DFT results

Calculations on the gas-phase dissociation TiCp(NH2)2 → Ti(NH2)2 + Cp with B2GP-PLYP-D3(BJ)//ωB97X-D3(BJ) (remark: not checked against measurements) yield a bond dissociation energy (BDE) at 0 K of 4.35 eV. Calculations on (1,3-cyclohexadiene)(p-cymene)ruthenium adsorbed on a full inhibitor layer of aniline (bound by aniline → C6H6N* + ½ H2; 1.9 per nm²), less one molecule per cell, on bare Ru(0001) surface (cell footprint 1.57 nm²) with r2SCAN+rVV10 (remark: crowded by its periodic images) yield a shortest distance from the molecule's C to the surface's Ru of 2.15 angstrom, a shortest Ru–Ru distance between the molecule and the surface of 2.24 angstrom, a precursor Ru height above the top non-hydrogen atom of the undisturbed layer of -0.3 angstrom and an adsorbate net charge from Bader analysis of -0.66 e. Calculations on the aqueous cleavage of the Sn-O bond of Sn(OH)3-OSi(OH)3 (a cluster model of a silicate of Sn) by acid hydrolysis with H3O⁺ (3 further explicit waters, etchant at 1 mol/L, hydrolysis) with B3LYP-D4/C-PCM (remark: this method missed its lab check; the metal has fewer neighbors than in many solids, so may react far more easily than its film; the metal may hold too few waters; ωB97M-V's barriers on metals are below measured ones; forms with a further bridge, which can be much lower, were left out) yield a free energy difference at 25 °C between the two points that fix the ωB97M-V barrier (upper minus lower) of 43.4 kJ mol⁻¹. Calculations on the transition state in the aqueous cleavage of the Al-O bond of Al(OH)2(H2O)-OAl(OH)2(H2O) (a cluster model of Al2O3) by acid hydrolysis with H3O⁺ (3 further explicit waters, etchant at 1 mol/L, hydrolysis; at this point: Al-O breaks) with B3LYP-D4/C-PCM yield an Al–O(leaving group) distance of 2.790 angstrom and an imaginary-mode frequency ν_i (magnitude) of 99 cm^-1. Calculations on a Zn atom (bonded to 4 O at 1.87 to 2.07 Å) in amorphous multicomponent oxide with In, Ga and Zn cations in a mole ratio of 1:4:1 (undefected host, quenched structure no. 1) with r2SCAN with semicore states (remark: such values missed their lab check; a learned potential made the glass) yield a zinc-67 quadrupolar coupling C_Q of 27.0 MHz. With LAK on r2SCAN geometries, we obtain for a Ga atom (bonded to 5 O; to 4 O without the defect; 3.98 Å from the defect) at an O vacancy holding one H (charge -1; as H on metal; the missing O was bonded to 1 In and 3 Zn; nearest metals In at 1.6 Å, In at 1.8 Å, Zn at 2.0 Å, Zn at 3.6 Å and In at 3.9 Å) in a-InGaZnO4 (cooling rate 270 K/ps) (remark: such values missed their lab check; a learned potential made the glass; metals trap two of the electrons, and in HSE06 such forms are almost never as stable as charge +1; includes a lasting rearrangement of the glass; the sign means little, as η is near 1) a C_Q (e²qQ/h) of ⁷¹Ga of 19.9 MHz. With r2SCAN, we obtain for SiC (silicon carbide) (space group F-43m) (pure shear stress on the (111) plane in the [11-2] direction) a separation of the silicon–carbon neighbours most extended by the load when sheared to 38.5% strain of 1.973 angstrom, a separation of the silicon–carbon neighbours most extended by the load when sheared to 42% strain of 1.987 angstrom, a separation of the silicon–carbon neighbours most extended by the load when sheared to 45.5% strain of 1.997 angstrom, a separation of the silicon–carbon neighbours most extended by the load when sheared to 49% strain of 2.008 angstrom and a separation of the silicon–carbon neighbours most extended by the load when sheared to 52.5% strain of 2.008 angstrom. Calculations on the gas-phase dissociative electron attachment e⁻ + SiMeF2 → SiMeF + F⁻ with r2SCAN-D4//ωB97X-D3(BJ) (remark: not checked against measurements) yield a 0 K thermochemical limit for the reaction of 2.18 eV. With HISS, we obtain for interstitial H in amorphous Ga-Zn oxide (Ga:Zn = 5:1) (174-atom sample no. 2, Fermi level at the conduction band minimum, against ½H2) (remark: a learned potential made the glass; the activation energy is too high, to judge by measurements) a ΔE_f(min) + ΔE_m(long-range) for charge state +1 of 1.33 eV. With a collision-limit estimate on PBE0-D3(BJ), we obtain for the gas-phase reaction ZnH(NH2) → Zn(NH2) + H (remark: not checked against measurements) a log10 of the upper limit to the high-pressure-limit rate constant (s⁻¹) at 200 °C of -19.5, a log10 of the upper limit to the high-pressure-limit rate constant (s⁻¹) at 300 °C of -13.3 and a log10 of the upper limit to the high-pressure-limit rate constant (s⁻¹) at 400 °C of -8.8. Calculations on a free-standing (101) film of 8 cation layers cut from polar orthorhombic (Pca21) ZrO2 (polar axis c, with 1 × (O replaced by 2 F) on each face per 37 Å² cell, faces named by its polarization as cut) with r2SCAN+rVV10 (remark: not checked against measurements; the film left that phase as it relaxed, and what it became depends on the search; the k-mesh can miss a band edge) yield an IE (positive polar face) of 8.10 eV, an IE of the P⁻ face of 8.09 eV, an EA (positive polar face) of 3.77 eV, an electron affinity E_vac − E_C on the side with negative bound polarization charge of 3.76 eV and a calculated energy gap (counting any surface states) of 4.33 eV. With PBEsol, we obtain for scandium-doped wurtzite AlN, 41.7% of cation sites, column-ordered along the c direction (variable-cell relaxation to zero stress, Al28Sc20N48 supercell) a κ_⊥ (static, perpendicular to c, fixed strain) of 10.47 and a clamped static relative permittivity along the c axis of 15.57.